{"formula": "ordered Zn₀.₂₅Hg₀.₇₅Te", "sg": "R3m", "xc": "DFT-LDA", "remark": "without LO-TO splitting", "top optical phonon [cm-1]": 187}
{"formula": "CsCuSe", "sg": "Cmcm", "case": "+2.4% uniaxial strain along [100], other dimensions held", "xc": "HSE06 hybrid DFT", "remark": "without LO-TO splitting", "top optical phonon [cm-1]": 324}
{"formula": "SrMg₂Bi₂", "sg": "I4/mmm", "case": "-2% biaxial strain in the (001) plane", "xc": "r2SCAN meta-GGA", "remark": "without LO-TO splitting", "top optical phonon [cm-1]": 263}
{"formula": "CaPtFeSi₂", "sg": "I4̄m2", "xc": "PET-OMat-S (machine-learned potential)", "remark": "without LO-TO splitting", "top optical phonon [cm-1]": 408}
{"formula": "Ca₄Au₄AsP₃", "sg": "Imm2", "xc": "r2SCAN meta-GGA", "remark": "without LO-TO splitting", "top optical phonon [cm-1]": 313}
{"formula": "GaAl₄P₂As₃", "sg": "I4̄m2", "case": "+1.5% uniaxial strain along [110], other dimensions held", "xc": "DFT (PBEsol)", "remark": "without LO-TO splitting", "top optical phonon [cm-1]": 421}
{"formula": "Bi2OSe2", "sg": "C2/m", "xc": "SevenNet-0+D3(BJ) (machine-learned potential)", "remark": "without LO-TO splitting", "top optical phonon [cm-1]": 460}
{"formula": "CsRbAuF₆", "sg": "Cm", "case": "+3% biaxial strain in the (010) plane, other dimensions held", "xc": "PET-MAD-S 1.6 (machine-learned potential)", "remark": "without LO-TO splitting", "top optical phonon [cm-1]": 575}
{"formula": "VWSe₃Te", "sg": "P3m1", "case": "on the lattice of NbWSe3Te", "xc": "rVV10", "remark": "without LO-TO splitting", "top optical phonon [cm-1]": 309}
{"formula": "ordered Rb₀.₅K₁.₅Se", "sg": "P4̄m2", "xc": "r2SCAN meta-GGA", "remark": "without LO-TO splitting", "top optical phonon [cm-1]": 142}
{"formula": "HfIrPtAu", "sg": "Pmmm", "xc": "vdW-DF3-opt1", "remark": "without LO-TO splitting", "top optical phonon [cm-1]": 171}
{"formula": "Pt₃Se₄Te₂", "sg": "P3m1", "case": "+1.6% uniaxial strain along [11-20], other dimensions held", "xc": "rVV10", "remark": "without LO-TO splitting", "top optical phonon [cm-1]": 194}